Relaxed structures from a DFT study of these cases:
- an O vacancy with added H near the interface of Al2O3 on In0.5Ga0.5As(110)
- an O vacancy near the interface of Al2O3 on In0.5Ga0.5As(110)

They can include metastable forms and reference structures, such as a clean host or a free molecule. Learned potentials proposed many of the starting structures, and made any amorphous part.

A periodic cell (Al60As54Ga30H5In24O89, charge +1), relaxed in r2SCAN:
262
Lattice="11.849 0 0 0 12.4576 0 0.4713 -0.3127 30.4117" pbc="T T T"
As 1.653 4.135 0.141
As 1.631 8.241 0.179
As 7.346 8.276 0.17
As 1.644 12.448 0.309
As 7.809 4.17 0.422
Ga 3.089 6.197 0.483
Ga 9.062 1.921 0.618
Ga 8.888 6.474 0.655
Ga 8.918 10.05 0.712
Ga 2.746 10.305 0.796
As 7.72 12.299 0.798
Ga 2.761 2.107 0.862
H 8.528 12.32 2.08
In 0.21 4.131 2.338
In 0.265 8.227 2.416
In 6.112 4.172 2.477
In 6.048 8.214 2.452
In 0.159 12.36 2.475
As 10.474 2.032 2.614
As 4.456 2.123 2.623
As 4.427 6.166 2.577
As 10.431 6.206 2.553
As 10.434 10.246 2.629
As 4.399 10.258 2.612
In 5.833 12.4 2.682
Ga 8.991 2.006 4.628
As 1.679 4.108 4.565
As 7.657 4.095 4.604
Ga 3.11 6.144 4.643
Ga 9.026 6.176 4.617
As 1.732 8.211 4.602
As 7.623 8.229 4.575
Ga 8.98 10.304 4.636
As 1.719 12.389 4.612
Ga 3.05 2.046 4.678
Ga 3.057 10.299 4.687
As 7.591 12.39 4.663
In 11.943 4.072 6.647
In 11.945 8.226 6.638
As 4.425 2.01 6.746
As 10.352 1.989 6.709
In 6.048 4.072 6.681
As 4.441 6.136 6.719
As 10.355 6.15 6.709
In 6.036 8.213 6.665
As 4.445 10.297 6.737
As 10.354 10.309 6.69
In 0.109 12.382 6.672
In 6.023 -0.068 6.759
Ga 3.041 6.137 8.746
As 1.682 8.219 8.735
Ga 8.985 10.301 8.739
As 1.688 -0.089 8.775
As 7.624 -0.083 8.835
Ga 3.036 1.999 8.797
Ga 8.995 1.984 8.782
As 1.665 4.064 8.767
As 7.636 4.054 8.781
Ga 8.992 6.138 8.776
As 7.636 8.215 8.757
Ga 3.054 10.291 8.778
In 6.015 4.032 10.834
As 4.445 6.118 10.781
In 6.026 8.195 10.816
In 11.935 8.21 10.804
As 4.446 10.276 10.838
As 10.328 10.293 10.812
In 6.003 -0.081 10.897
In 11.951 -0.096 10.855
As 4.4 1.977 10.884
As 10.329 1.97 10.889
In 11.941 4.042 10.867
As 10.341 6.122 10.875
Ga 3.114 6.121 12.826
As 1.745 8.188 12.841
Ga 8.86 10.308 12.789
Ga 8.928 1.972 12.94
As 1.751 4.056 12.923
Ga 8.925 6.094 12.907
As 7.576 8.178 12.941
Ga 3.127 10.26 12.911
As 1.747 12.318 12.924
Ga 3.083 1.961 12.981
As 7.544 4.04 12.977
As 7.516 -0.078 13.054
As 10.34 10.226 14.729
In 11.87 8.132 14.781
In 11.907 -0.151 14.905
As 10.507 2.014 14.876
In 12.066 4.09 15.022
As 4.32 6.12 14.982
As 10.324 6.051 14.95
In 5.998 8.127 15.043
In 5.955 4.052 15.08
As 4.44 10.224 15.051
As 4.395 1.981 15.161
In 6.022 -0.101 15.28
Ga 8.814 10.173 16.572
Ga 2.536 6.377 16.7
Ga 2.721 9.987 16.806
As 7.872 3.897 16.97
As 1.649 12.274 16.976
Ga 2.788 2.007 17.053
Ga 9.603 2.048 17.121
Ga 9.063 6.057 17.069
As 1.037 8.239 17.099
As 8.033 -0.01 17.159
As 7.582 8.091 17.215
As 1.454 4.195 17.339
H 3.478 9.541 18.23
H 7.196 3.819 18.318
O 3.572 6.72 18.253
O 10.765 2.8 18.448
H 10.502 9.993 18.509
O 3.398 1.524 18.906
O 9.959 5.606 18.869
O 10.346 0.388 19.134
O 5.008 4.166 19.113
Al 11.312 4.456 19.146
Al 2.162 0.166 19.33
Al 3.848 5.425 19.402
Al 3.897 8.063 19.394
Al 11.117 11.359 19.369
Al 7.919 11.845 19.508
O 5.308 9.204 19.577
Al 7.112 8.654 19.708
O 8.158 10.128 19.675
O 0.943 11.176 19.705
O 6.103 11.885 19.764
O 8.783 7.825 19.926
Al 11.098 1.797 19.967
Al 4.014 2.788 19.997
Al 9.771 9.256 20.014
O 2.824 4.2 20.221
O 1.069 1.362 20.251
Al 8.995 6.155 20.276
O 2.304 8.39 20.324
O 3.276 11.332 20.261
Al 6.243 4.123 20.403
O 0.684 5.684 20.417
O 4.565 6.704 20.416
Al 4.941 10.742 20.401
O 5.864 2.413 20.5
O 7.357 5.483 20.487
Al 1.989 10.127 20.603
O 10.877 3.592 20.721
Al 6.248 0.79 20.839
O 11.278 8.461 20.797
O 8.007 0.674 20.852
Al 0.823 7.382 20.919
O 10.38 10.734 20.857
O 6.731 8.025 21.404
Al 1.694 4.648 21.512
Al 5.894 6.456 21.577
O 10.642 1.189 21.684
O 3.505 2.167 21.652
Al 1.812 1.799 21.794
O 5.42 4.646 21.877
O 9.826 5.963 21.871
O 5.197 0.394 22.096
Al 8.955 1.38 22.149
Al 11.289 9.949 22.133
O 5.041 10.248 22.123
Al 10.175 4.211 22.239
O 1.271 9.989 22.211
O 1.119 3.235 22.497
O 7.839 10.377 22.485
O 8.708 3.14 22.564
Al 6.523 9.297 22.612
O 2.655 5.469 22.729
O 0.605 7.058 22.731
O 1.383 0.524 22.963
Al 4.763 1.986 22.999
Al 10.66 7.171 23.015
Al 11.423 0.44 23.081
O 5.169 6.688 23.157
O 10.5 8.889 23.307
Al 4.776 11.609 23.319
Al 4.365 5.086 23.362
O 11.092 11.261 23.416
O 8.901 0.46 23.658
O 11.109 4.395 23.716
O 6.43 1.998 23.839
Al 1.989 9.679 23.803
Al 1.983 6.625 23.946
O 2.889 8.194 23.892
Al 7.989 11.342 23.891
O 4.261 3.444 24.018
Al 7.581 3.334 24.075
O 4.053 0.76 24.158
O 6.096 8.777 24.238
O 3.236 10.896 24.188
O 6.293 11.745 24.224
Al 0.441 3.016 24.3
O 11.15 1.593 24.367
Al 4.536 7.695 24.448
Al 2.316 0.587 24.498
O 6.852 4.766 24.627
O 10.11 6.697 24.62
Al 10.731 10.074 24.711
O 2.045 2.269 24.949
O 3.634 6.037 24.933
O 0.719 9.71 24.994
O 8.906 10.364 25.043
Al 9.457 1.305 25.207
Al 6.076 0.744 25.258
O 8.806 2.968 25.318
Al 11.224 5.349 25.267
O 0.911 6.404 25.407
Al 3.689 2.813 25.564
O 12.077 3.858 25.861
Al 6.548 8.533 25.943
O 7.748 0.572 25.977
Al 3.326 11.057 26.028
O 2.052 -0.169 26.059
O 7.518 7.025 26.061
Al 9.269 7.042 26.159
O 4.824 8.177 26.192
O 5.032 1.833 26.316
Al 6.838 5.329 26.269
O 4.937 11.453 26.347
O 10.793 10.319 26.492
O 2.992 4.003 26.736
Al 3.793 5.626 26.67
O 10.206 5.671 26.775
Al 0.682 9.956 26.845
Al 8.976 10.118 26.841
O 10.084 1.462 26.856
O 2.537 9.738 26.893
O 7.139 9.829 26.979
Al 8.991 3.08 27.134
O 5.383 5.429 27.109
Al 1.319 3.687 27.25
Al 1.189 6.824 27.157
O 9.441 8.37 27.3
O 7.744 4.343 27.456
O 2.904 6.973 27.46
O 12.162 8.276 27.621
Al 3.748 8.582 27.579
Al 7.926 0.39 27.741
Al 5.76 10.754 27.738
Al 1.766 0.357 27.837
O 0.941 1.999 27.822
O 0.747 5.279 27.964
O 0.527 11.488 28.003
O 9.065 11.509 28.003
Al 4.973 1.249 28.073
O 3.403 0.598 28.248
Al 11.078 1.878 28.23
O 6.291 -0.082 28.305
O 8.052 2.038 28.284
O 10.401 3.527 28.32
Al 10.86 5.223 28.361
Al 10.662 8.261 28.629
O 4.747 9.602 28.554
Al 6.95 3.372 28.831
Al 10.728 11.496 28.773
O 5.43 2.619 29.007
O 10.51 6.614 29.372
O 10.692 0.731 29.495
O 10.571 9.828 29.492
H 4.64 5.896 29.757

A periodic cell (Al60As54Ga30H5In24O89, net moment 1 μB), relaxed in r2SCAN:
262
Lattice="11.849 0 0 0 12.4576 0 0.4713 -0.3127 30.4117" pbc="T T T"
As 1.646 4.112 0.154
As 1.625 8.222 0.187
As 7.36 8.265 0.153
As 1.644 12.424 0.316
As 7.82 4.165 0.428
Ga 3.08 6.176 0.491
Ga 9.076 1.913 0.606
Ga 8.904 6.465 0.645
Ga 8.931 10.046 0.691
Ga 2.749 10.283 0.8
As 7.729 12.293 0.789
Ga 2.749 2.082 0.873
H 8.529 12.313 2.075
In 0.203 4.118 2.348
In 0.259 8.216 2.422
In 6.052 8.199 2.436
In 6.106 4.162 2.472
In 0.153 12.345 2.476
As 10.468 2.018 2.613
As 4.451 2.111 2.622
As 4.422 6.156 2.58
As 10.426 6.195 2.556
As 4.399 10.241 2.611
As 10.425 10.234 2.621
In 5.829 12.387 2.668
Ga 8.974 1.993 4.621
As 1.666 4.098 4.569
As 7.64 4.082 4.602
Ga 3.098 6.135 4.645
Ga 9.01 6.164 4.617
As 1.717 8.201 4.607
As 7.605 8.216 4.572
Ga 8.963 10.29 4.625
As 1.706 12.376 4.612
Ga 3.036 2.034 4.677
Ga 3.046 10.286 4.687
As 7.573 12.376 4.655
In 11.92 4.063 6.65
In 11.922 8.215 6.643
As 4.398 2 6.745
As 10.327 1.978 6.697
In 6.021 4.062 6.678
As 4.416 6.127 6.722
As 10.329 6.14 6.709
In 6.013 8.203 6.667
As 4.419 10.286 6.738
As 10.328 10.298 6.676
In 11.934 12.37 6.668
In 5.996 12.379 6.753
As 1.647 8.208 8.741
Ga 8.949 10.29 8.722
Ga 3.002 1.99 8.8
Ga 8.958 1.973 8.766
As 7.597 4.044 8.777
As 1.632 4.058 8.769
Ga 3.009 6.13 8.752
Ga 8.953 6.127 8.776
As 7.598 8.205 8.762
Ga 3.022 10.278 8.784
As 1.656 12.359 8.77
As 7.585 12.363 8.828
In 11.9 -0.105 10.841
In 5.967 4.028 10.833
As 4.398 6.117 10.79
In 5.99 8.189 10.838
In 11.882 8.195 10.808
As 4.398 10.264 10.844
As 10.286 10.28 10.779
In 5.961 -0.093 10.901
As 4.358 1.968 10.881
As 10.282 1.964 10.86
In 11.892 4.035 10.866
As 10.282 6.109 10.876
Ga 3.049 6.118 12.836
Ga 8.846 10.299 12.778
Ga 8.867 1.968 12.907
As 1.703 4.045 12.914
Ga 8.852 6.093 12.912
As 1.662 8.175 12.857
Ga 3.052 10.236 12.912
As 1.693 12.309 12.902
As 7.477 -0.09 13.039
Ga 3.03 1.945 12.981
As 7.473 4.031 12.98
As 7.514 8.182 12.97
As 10.246 10.233 14.748
As 10.457 2.023 14.81
In 11.786 8.16 14.817
As 10.267 6.057 14.938
In 11.818 12.29 14.853
In 12.003 4.097 15.002
As 4.238 6.111 14.991
As 4.334 10.209 15.049
In 5.84 4.02 15.073
In 5.935 8.13 15.104
As 4.322 1.907 15.154
In 6.017 12.279 15.299
Ga 8.354 10.255 16.274
Ga 2.472 6.373 16.735
Ga 2.634 9.973 16.82
As 7.8 3.912 16.901
Ga 2.689 1.959 17.029
Ga 9.438 2.023 16.999
Ga 8.974 6.059 17.041
As 1.476 12.241 17.014
As 0.966 8.216 17.139
As 7.94 0.088 17.185
As 7.534 8.058 17.235
As 1.372 4.161 17.345
H 3.466 9.535 18.214
H 7.176 3.776 18.27
O 3.541 6.719 18.269
O 10.642 2.6 18.413
H 10.655 9.873 18.585
O 9.918 5.509 18.826
O 3.383 1.514 18.87
Al 11.166 4.252 18.985
O 5.027 4.173 19.086
Al 2.191 0.15 19.325
O 10.162 0.185 19.272
Al 3.863 5.427 19.409
Al 3.945 8.073 19.388
Al 11.192 11.264 19.366
Al 8.228 11.923 19.535
O 5.353 9.22 19.566
Al 7.19 8.698 19.68
O 8.287 10.153 19.674
O 1.017 11.167 19.756
O 6.264 11.855 19.777
O 8.846 7.81 19.902
Al 11.03 1.686 19.965
Al 4.043 2.767 19.959
Al 9.853 9.223 20.046
O 1.035 1.32 20.222
O 2.872 4.174 20.22
Al 9.035 6.137 20.252
O 3.361 11.36 20.262
Al 6.265 4.124 20.372
O 4.617 6.705 20.397
O 2.384 8.425 20.366
Al 5.042 10.768 20.386
O 5.882 2.407 20.462
O 7.39 5.48 20.483
O 0.829 5.751 20.521
O 10.874 3.548 20.651
Al 2.092 10.154 20.658
Al 6.331 0.787 20.792
O 8.079 0.752 20.89
O 11.302 8.387 20.933
O 10.488 10.685 20.903
Al 0.931 7.408 21.004
O 6.792 8.044 21.382
Al 1.77 4.657 21.522
Al 5.957 6.465 21.547
O 3.525 2.116 21.609
O 10.668 1.187 21.712
Al 1.82 1.789 21.747
O 9.886 5.958 21.846
O 5.468 4.642 21.864
O 5.297 0.408 22.082
O 5.107 10.263 22.122
Al 8.992 1.422 22.205
Al 10.258 4.22 22.199
Al 11.354 9.928 22.195
O 1.337 9.985 22.249
O 1.16 3.227 22.471
O 7.903 10.378 22.514
O 8.777 3.18 22.591
Al 6.583 9.3 22.605
O 2.723 5.451 22.769
O 0.691 7.108 22.819
O 1.418 0.523 22.944
Al 4.811 1.986 22.949
Al 10.727 7.195 22.979
Al 11.465 0.434 23.093
O 5.235 6.696 23.136
Al 4.845 11.628 23.309
Al 4.444 5.086 23.359
O 10.545 8.897 23.38
O 11.152 11.263 23.462
O 8.953 0.469 23.69
O 11.183 4.395 23.689
O 6.498 2.029 23.821
Al 2.048 9.665 23.836
O 2.967 8.193 23.933
Al 8.042 11.348 23.912
O 4.314 3.432 23.989
Al 2.06 6.62 23.975
O 4.104 0.765 24.119
Al 7.642 3.373 24.078
O 6.165 8.779 24.24
O 3.283 10.908 24.187
O 6.347 11.768 24.246
Al 0.498 3.016 24.276
O 11.2 1.601 24.37
Al 4.618 7.687 24.45
Al 2.373 0.573 24.468
O 10.167 6.679 24.59
O 6.867 4.773 24.65
Al 10.783 10.085 24.755
O 2.095 2.259 24.93
O 3.736 6.032 24.948
O 0.778 9.716 25.029
O 8.958 10.389 25.08
Al 6.168 0.807 25.221
Al 9.518 1.326 25.219
Al 11.289 5.353 25.241
O 8.86 2.99 25.328
O 0.987 6.39 25.431
Al 3.736 2.804 25.53
O 12.132 3.856 25.844
Al 6.612 8.539 25.947
O 2.112 -0.161 26.049
O 7.802 0.609 25.989
Al 3.369 11.047 26.025
O 7.578 7.025 26.058
Al 9.334 7.036 26.13
O 4.896 8.17 26.2
O 5.074 1.818 26.294
Al 6.887 5.341 26.291
O 4.973 11.394 26.373
O 10.846 10.32 26.539
O 3.052 3.995 26.718
Al 3.864 5.617 26.684
O 10.275 5.672 26.761
O 10.143 1.477 26.864
O 2.593 9.729 26.91
Al 0.742 9.946 26.87
Al 9.021 10.114 26.867
O 7.193 9.819 27.007
Al 9.045 3.085 27.145
Al 1.375 3.684 27.225
O 5.446 5.432 27.161
Al 1.253 6.815 27.172
O 9.497 8.357 27.287
O 7.803 4.35 27.465
O 2.969 6.967 27.47
O 12.219 8.264 27.634
Al 3.816 8.575 27.581
Al 7.963 0.396 27.748
Al 1.817 0.365 27.814
O 0.992 2.004 27.814
Al 5.802 10.736 27.762
O 0.807 5.266 27.969
O 0.59 11.493 28.006
O 9.104 11.519 28.009
Al 5.015 1.24 28.055
Al 11.133 1.886 28.242
O 6.331 -0.087 28.307
O 3.445 0.599 28.261
O 8.102 2.043 28.293
O 10.449 3.532 28.333
Al 10.916 5.224 28.352
Al 10.708 8.252 28.624
O 4.803 9.575 28.589
Al 6.988 3.377 28.823
Al 10.778 11.494 28.754
O 5.471 2.619 28.975
O 10.548 6.606 29.369
O 10.735 0.728 29.493
O 10.602 9.824 29.48
H 4.629 5.872 29.765

A periodic cell (Al60As54Ga30H5In24O89, charge -1), relaxed in r2SCAN:
262
Lattice="11.849 0 0 0 12.4576 0 0.4713 -0.3127 30.4117" pbc="T T T"
As 1.655 4.121 0.135
As 7.364 8.257 0.14
As 1.629 8.233 0.174
As 1.637 12.433 0.315
As 7.832 4.149 0.424
Ga 3.087 6.189 0.479
Ga 9.083 1.89 0.613
Ga 8.906 6.454 0.632
Ga 8.937 10.031 0.679
Ga 2.758 2.091 0.85
Ga 2.745 10.296 0.791
As 7.733 12.281 0.782
H 8.532 12.294 2.069
In 0.216 4.137 2.333
In 0.268 8.23 2.414
In 6.058 8.218 2.426
In 6.114 4.181 2.469
As 10.434 6.21 2.538
In 0.159 12.36 2.477
As 10.482 2.036 2.604
As 4.457 2.134 2.599
As 4.429 6.177 2.565
As 10.433 10.247 2.601
As 4.409 10.264 2.583
In 5.835 12.412 2.661
As 1.722 -0.042 4.596
As 7.586 -0.04 4.635
Ga 8.985 2.035 4.611
As 1.678 4.138 4.552
As 7.65 4.125 4.592
Ga 3.111 6.173 4.638
Ga 9.023 6.204 4.605
As 1.73 8.238 4.593
As 7.615 8.254 4.553
Ga 8.973 10.328 4.604
Ga 3.051 2.075 4.662
Ga 3.062 10.324 4.663
In 11.937 4.124 6.64
In 11.938 8.273 6.636
As 10.345 10.357 6.641
In 6.014 -0.016 6.737
In 11.949 -0.025 6.652
As 10.343 2.042 6.676
As 4.414 2.062 6.723
In 6.039 4.123 6.678
As 4.429 6.185 6.712
As 10.345 6.2 6.689
In 6.029 8.257 6.657
As 4.44 10.344 6.699
As 1.68 -0.018 8.736
As 1.663 8.287 8.727
As 7.617 8.281 8.74
Ga 3.04 10.356 8.743
Ga 8.973 10.366 8.692
As 7.612 -0.012 8.795
Ga 3.023 2.075 8.788
Ga 8.983 2.057 8.757
As 1.648 4.139 8.753
As 7.62 4.13 8.766
Ga 3.025 6.209 8.753
Ga 8.98 6.21 8.769
As 10.303 10.371 10.739
In 11.918 -0.013 10.808
As 10.315 2.07 10.838
In 5.997 4.141 10.835
As 4.399 6.211 10.795
In 6.004 8.271 10.821
In 11.919 8.301 10.82
As 4.435 10.362 10.768
In 5.977 0.017 10.863
As 4.382 2.083 10.858
In 11.922 4.143 10.867
As 10.314 6.216 10.86
Ga 8.825 10.399 12.719
As 1.749 -0.025 12.83
Ga 8.888 2.081 12.884
As 1.713 4.171 12.925
Ga 8.903 6.222 12.923
Ga 3.068 6.252 12.876
As 1.702 8.32 12.865
As 7.517 8.281 12.947
Ga 3.13 10.363 12.855
As 7.501 0.033 12.97
Ga 3.053 2.082 12.971
As 7.506 4.156 12.971
In 11.792 -0.056 14.688
As 10.201 10.372 14.666
As 10.396 2.111 14.832
As 10.348 6.234 14.94
In 11.852 8.39 14.871
As 4.488 10.438 14.916
In 11.961 4.172 14.995
As 4.293 6.262 15.022
As 4.31 2.028 15.14
In 5.851 4.134 15.07
In 6.008 8.301 15.154
In 6.152 0.062 15.296
Ga 2.487 6.457 16.748
Ga 2.853 10.325 16.73
As 1.378 -0.086 16.895
As 7.821 4.009 16.867
Ga 9.287 10.713 16.914
Ga 9.313 1.931 17.035
Ga 2.643 2.025 17.026
Ga 8.928 6.192 16.966
As 1.235 8.49 17.114
As 7.722 8.335 17.181
As 1.327 4.229 17.344
As 7.717 0.127 17.396
H 3.725 10.433 18.046
H 7.12 4.004 18.204
O 10.572 2.515 18.419
O 3.492 6.615 18.368
Al 11.177 11.223 18.537
O 3.329 1.426 18.841
O 9.884 5.439 18.831
H 10.831 9.391 18.819
Al 11.078 4.145 18.95
O 4.997 4.051 19.128
Al 2.087 0.052 19.271
O 10.403 0.078 19.338
Al 3.788 5.256 19.434
O 0.836 11.013 19.531
Al 3.859 7.835 19.6
Al 7.106 8.568 19.615
O 5.138 9.034 19.565
O 5.982 11.699 19.733
O 8.149 9.987 19.789
Al 4.051 2.612 19.95
O 8.772 7.674 19.931
Al 11.071 1.546 19.963
Al 9.847 9.053 20.022
O 2.825 4.005 20.243
O 1.062 1.227 20.265
Al 9.007 6.018 20.256
Al 4.807 10.637 20.297
O 3.143 11.303 20.35
O 5.97 2.268 20.399
Al 6.251 3.994 20.4
O 2.303 8.366 20.399
O 7.342 5.389 20.524
O 4.535 6.482 20.527
O 0.886 5.712 20.578
Al 1.86 10.097 20.564
Al 6.344 0.597 20.658
O 10.897 3.495 20.654
Al 8.527 11.191 20.954
O 8.065 0.457 21.119
Al 0.904 7.34 21.089
O 11.216 8.261 21.114
O 10.149 10.522 21.092
O 6.705 7.99 21.375
Al 1.767 4.562 21.547
O 3.578 2.031 21.63
Al 5.976 6.339 21.582
O 10.646 1.164 21.766
Al 1.872 1.704 21.753
O 5.489 4.481 21.931
O 9.865 5.875 21.855
O 5.384 0.389 22.093
O 5.031 10.21 22.083
Al 10.27 4.152 22.194
O 1.224 9.944 22.221
Al 11.25 9.867 22.24
Al 8.977 1.399 22.264
O 1.189 3.129 22.503
Al 6.497 9.284 22.549
O 7.812 10.502 22.489
O 8.755 3.139 22.615
O 2.716 5.368 22.803
O 0.682 7.054 22.887
Al 10.705 7.172 22.942
O 1.437 0.461 22.973
Al 4.876 1.935 22.954
Al 11.489 0.396 23.103
O 5.262 6.592 23.173
Al 4.816 11.605 23.233
Al 4.432 5 23.376
O 10.501 8.848 23.478
O 11.113 11.236 23.485
O 8.953 0.429 23.747
O 11.196 4.315 23.688
Al 2.014 9.629 23.788
O 6.5 1.956 23.903
O 2.96 8.157 23.898
O 4.32 3.366 24.03
Al 2.06 6.564 23.995
O 4.132 0.712 24.134
Al 7.624 3.307 24.118
Al 7.979 11.386 24.052
O 6.184 8.747 24.195
O 3.253 10.874 24.164
Al 0.519 2.958 24.287
O 6.27 11.663 24.26
O 11.224 1.539 24.408
Al 4.607 7.637 24.428
Al 2.394 0.523 24.485
O 10.153 6.6 24.56
O 6.88 4.722 24.685
Al 10.776 10.06 24.783
O 2.103 2.201 24.967
O 3.716 6.003 24.963
O 0.776 9.703 25.028
O 8.921 10.325 25.083
Al 9.557 1.287 25.234
Al 11.288 5.301 25.223
Al 6.051 0.692 25.267
O 8.859 2.925 25.356
O 0.982 6.342 25.449
Al 3.728 2.761 25.564
O 12.136 3.812 25.851
Al 6.611 8.512 25.914
O 7.741 0.471 25.982
O 7.573 7 26.043
Al 3.37 10.992 25.997
O 2.133 -0.203 26.071
Al 9.334 6.992 26.093
O 4.889 8.164 26.162
O 5.043 1.78 26.345
Al 6.885 5.316 26.308
O 4.956 11.42 26.387
O 10.832 10.308 26.553
O 3.048 3.964 26.741
Al 3.855 5.582 26.693
O 10.264 5.63 26.747
O 10.118 1.401 26.892
O 2.597 9.687 26.899
Al 0.745 9.919 26.867
Al 9 10.069 26.877
O 7.169 9.787 26.995
Al 9.026 3.046 27.159
Al 1.368 3.649 27.241
O 5.441 5.433 27.171
Al 1.245 6.778 27.178
O 9.496 8.317 27.259
O 7.795 4.322 27.484
O 2.964 6.935 27.474
O 12.213 8.236 27.623
Al 3.814 8.535 27.567
Al 7.941 0.343 27.744
Al 1.824 0.326 27.831
O 0.986 1.964 27.82
Al 5.789 10.712 27.762
O 0.793 5.233 27.976
O 0.596 11.451 28.009
O 9.08 11.469 28.022
Al 5.006 1.214 28.101
Al 11.13 1.841 28.247
O 6.315 -0.125 28.342
O 3.436 0.585 28.314
O 8.064 1.999 28.273
O 10.44 3.487 28.323
Al 10.899 5.186 28.339
Al 10.699 8.216 28.606
O 4.796 9.541 28.57
Al 10.771 11.454 28.735
Al 6.981 3.346 28.841
O 5.463 2.595 29.018
O 10.538 6.574 29.351
O 10.736 0.681 29.492
O 10.599 9.786 29.462
H 4.636 5.887 29.752
